MgPt₃Se₈ in R3̄m by LDA -> average DOS within approximately ±0.4 eV of the Fermi level 0.459 states/eV per atom
ordered CdNSe₁.₅S₁.₅ in P1 by optB88-vdW -> average DOS within approximately ±0.4 eV of the Fermi level 0.192 states/eV per atom
LaEuPd₆Au₄ in Immm by HISS -> average DOS within approximately ±0.4 eV of the Fermi level 0.239 states/eV per atom, spin polarization ratio near the Fermi energy 4.65 %, maximum local spin moment 6.969 μB
LuWO₄ in P2/c, at 20 GPa by PBEsol -> average DOS within approximately ±0.4 eV of the Fermi level 0.463 states/eV per atom
TaVNb₂W₂C₆ in Amm2 by rev-vdW-DF2 -> average DOS within approximately ±0.4 eV of the Fermi level 0.477 states/eV per atom
Co₃NiCu₂Sn₂ in Fmmm by r2SCAN (remark: doubtful: it relaxed to a cell whose proportions differ from the given one's by over 8%) -> average DOS within approximately ±0.4 eV of the Fermi level 0.583 states/eV per atom, spin polarization ratio near the Fermi energy -28.25 %, maximum phonon frequency at Γ (simulation cell) 267.5 cm⁻¹, maximum local spin moment 1.612 μB, ΔE_mix vs. P4/mmm Ni₂CuSn and P4/mmm Co₂CuSn 15.54 meV per atom
Sn₂CrMoS₈ in P3m1 by r2SCAN (remark: not the ground state) -> average DOS within approximately ±0.4 eV of the Fermi level 0.188 states/eV per atom, spin polarization ratio near the Fermi energy 56.43 %, maximum local spin moment 2.703 μB
NbMo3 in Immm by r2SCAN -> average DOS within approximately ±0.4 eV of the Fermi level 0.516 states/eV per atom
Nb₆RuIr in Pm3̄ by revTPSS -> average DOS within approximately ±0.4 eV of the Fermi level 0.703 states/eV per atom
SnCSi₆ in Pmm2 by r2SCAN+rVV10 -> average DOS within approximately ±0.4 eV of the Fermi level 0.100 states/eV per atom
TaRuVN₃ in P3 by vdW-DF-cx -> average DOS within approximately ±0.4 eV of the Fermi level 0.571 states/eV per atom
Sr₂Ir₂InSi in P4mm by OFR2 -> average DOS within approximately ±0.4 eV of the Fermi level 0.460 states/eV per atom